First-principles data

Task: estimate the r²SCAN+SOC result for a neutral Al vacancy (site 1 of 2) in Mo12IrNiAl2 (space group Pmm2) (32-atom cell) (remark: doubtful: the average over energy may be far from the value at the Fermi level itself, and can even change the other way).
Answer: N(E) within ~0.4 eV of E<sub>F</sub> 0.828 states/eV per atom

Q: What does r²SCAN+rVV10 give for the neutral Xe interstitial in yttrium iron silicide (Y<sub>3</sub>Fe<sub>4</sub>Si<sub>4</sub>) (space group I-43m) (simulation box of 33 atoms)?
A: The N(E) within ~0.4 eV of E<sub>F</sub> is 0.634 states/eV per atom.

Task: estimate the DFT-r2SCAN result for titanium gallium carbide (Ti<sub>6</sub>Ga<sub>2</sub>C) (space group P-62m).
Answer: N(E) within ~0.4 eV of E<sub>F</sub> 0.760 states/eV per atom

Q: What does revTPSS give for RuPd3Ge4 (space group Pm)?
A: The N(E) within ~0.4 eV of E<sub>F</sub> is 0.337 states/eV per atom.

Q: What does BEEF-vdW give for Hg replacing Al in Nb-Mo-Pt-Al compound Nb<sub>3</sub>Mo<sub>3</sub>PtAl (space group R3) (sublattice concentration 1/4)?
A: The N(E) within ~0.4 eV of E<sub>F</sub> is 1.055 states/eV per atom.

Q: What does vdW-DF-C09 give for the Y-Zr-Ir compound Y<sub>3</sub>ZrIr<sub>8</sub> (space group Cm)?
A: The N(E) within ~0.4 eV of E<sub>F</sub> is 0.716 states/eV per atom.

Q: What does DFT-PBEsol give for the Mn-Fe-Ga compound Mn<sub>5</sub>Fe<sub>5</sub>Ga<sub>2</sub> (space group C2/m) (remark: doubtful)?
A: The N(E) within ~0.4 eV of E<sub>F</sub> is 0.944 states/eV per atom, the spin polarization P close to the Fermi level is 4.09 %, the Voigt–Reuss–Hill shear modulus is 114.3 GPa, the isotropic Young's modulus in the Voigt–Reuss–Hill (VRH) scheme is 287.3 GPa, the maximum local spin moment is 1.840 μB and the isotropic Poisson ratio (VRH) is 0.257.

Task: estimate the MS-PBEl result for Rh replacing Al (6-fold site) in δ-Al<sub>3</sub>Pd<sub>2</sub> (sublattice concentration 1/27).
Answer: N(E) within ~0.4 eV of E<sub>F</sub> 0.326 states/eV per atom

Task: estimate the DFT-PBEsol result for potassium silver copper fluoride (K<sub>2</sub>AgCuF<sub>6</sub>) (space group I4/mmm).
Answer: N(E) within ~0.4 eV of E<sub>F</sub> 0.314 states/eV per atom

Task: estimate the r²SCAN+rVV10 result for Li replacing Cu in L12 Cu<sub>3</sub>Au (sublattice concentration 1/24).
Answer: N(E) within ~0.4 eV of E<sub>F</sub> 0.283 states/eV per atom

Q: What does DFT-HSE06 give for Zr<sub>5</sub>C<sub>4</sub>O (space group C2/m)?
A: The N(E) within ~0.4 eV of E<sub>F</sub> is 0.247 states/eV per atom.

Task: estimate the DFT-r2SCAN result for Li2NbF6 (space group C2/m) (remark: doubtful: the average over energy may be far from the value at the Fermi level itself, and can even change the other way).
Answer: N(E) within ~0.4 eV of E<sub>F</sub> 0.875 states/eV per atom